the dissociation of adsorbed CO2 into adsorbed CO and O on the Ni/Si-terminated NiSi(111) surface was studied in optB88-vdW//rev-vdW-DF2 (remark: not checked against measurements), where its reaction energy (each species adsorbed separately) equals -0.67 eV.

Within r2SCAN+rVV10//rev-vdW-DF2, detachment of the C(CHCH3)CHCHCHCHCH ring from Ru(cyclo[C(CHCH3)CHCHCHCHCH])* on Ru(0001), with both the ring and Ru remaining adsorbed (remark: the same calculation in rev-vdW-DF2 missed its lab check) is found to have an activation barrier from the adsorbed reactant of 0.42 eV.

amorphous Ga2O3 containing an H_i defect (q = -1, H attached to an O that binds Ga at 1.85 Å and 2.10 Å, with the second-nearest O 1.8 Å from H) was studied in r2SCAN (remark: a learned potential made the glass; this method's wavenumbers just missed their lab check), where its harmonic O-H stretch wavenumber equals 3439 cm-1, its O-H bond length equals 0.978 Å and its Bader charge of H equals 0.61 e.

Zr-site Ga in m-zirconia (charge -1, atom: O with 3 Zr at 2.07 to 2.13 Å, 2.7 Å from the defect) was studied in r2SCAN, where its Bader charge of O (ground state) equals -1.31 e and its change in the Bader charge of O (from the perfect crystal) equals 0.05 e.

a shorted capacitor of monoclinic (P21/c) Hf0.5Zr0.5O2 (001) between Ti-ended TiN(111) electrodes (8 cation planes thick, ordered alloy, clamped to the polar phase's lattice, twofold axis a along the polar phase's long axis, rock-salt TiN strained to fit the film, abrupt single-domain model) was studied in r2SCAN+rVV10 (remark: not checked against measurements), where its lower principal strain of the electrode to fit the film (positive if tensile) equals 1.2 % and its higher principal strain of the electrode to fit the film (positive if tensile) equals 1.4 %.

an Ir adatom on a free-standing 1H-MoS2 monolayer with a single top-side S vacancy, biaxially stretched by 4% was studied in HSE06+rVV10 on r2SCAN+rVV10 geometries (remark: the same calculation in r2SCAN+rVV10 missed its lab check), where its binding energy (at its deepest site, against the free atom, positive if bound) equals 5.90 eV, its energy relative to the free atom (at the transition state for passing through) equals -4.23 eV, its energy relative to an adatom on the pristine sheet (at its deepest site) equals -2.62 eV and its energy relative to an adatom on the pristine sheet (at the transition state for passing through) equals -0.96 eV.

the reaction cyclo[CCCH2CH2CCH(O)CH2CH2]* + O* → cyclo[CCCH2CH2CH(O)CCHCH2]* + OH* on Ir(211) was studied in rev-vdW-DF2 (remark: this method missed its lab check), where its activation barrier from the separately adsorbed reactants equals 1.67 eV.

Within HSE06 on r2SCAN geometries, a Zn atom (bonded to 4 O; 2.36 Å from the defect) at interstitial H (charge +1; as a hydroxyl; nearest metals Zn at 2.4 Å, Zn at 2.4 Å, Zn at 2.4 Å, Ga at 2.4 Å and In at 2.7 Å) in amorphous InGaZnO4 of low density (5.53 g/cm³) (remark: such values missed their lab check; a learned potential made the glass) is found to have a quadrupole coupling C_Q of ⁶⁷Zn of 23.2 MHz.

Within PBEsol at r2SCAN's lattice, a pair made of Hf-site Sr and O-site C in baddeleyite-type hafnium oxide (charge state +4, 3-fold coordinated O site, C1 symmetry) is found to have a mean distance from C to 3 O neighbours (for the defect's C) of 1.291 Å.

the reaction Ru(C6H6)(chd)* → Ru(chd)* + C6H6* on Al-terminated RuAl(100) (chd: 1,3-cyclohexadiene) was studied in optB88-vdW//rev-vdW-DF2 (remark: the same calculation in rev-vdW-DF2 missed its lab check; only an estimate, as no saddle converged), where its activation barrier from the adsorbed reactant equals 1.50 eV and its energy of the transition state relative to the gas-phase reactant equals 0.75 eV.

Within r2SCAN+rVV10, monoclinic ZrO2, space group P21/c, doped with gallium (12.5% of cation sites) and containing 3.12% compensating oxygen vacancies (epitaxially strained to the (001) plane of the polar phase at -2% biaxial strain, in its own lowest-energy orientation, single Zr28Ga4O62 SQS) is found to have a volume per cation site of 33.50 Å³ and a mean in-plane stress (positive if tensile) of -6.2 GPa.

nitrogen substituting for oxygen in amorphous gallium zinc oxide with Ga:Zn = 1:1 (on a host O site, original nearest neighbours Ga (1.84 Å), Ga (1.86 Å) and Zn (1.94 Å)) was studied in r2SCAN (remark: a learned potential made the glass; not checked against measurements, and a related check on crystals missed; the RPA puts such levels lower in energy; one site in one model), where its transition level below conduction band (+1/-1) equals 0.86 eV.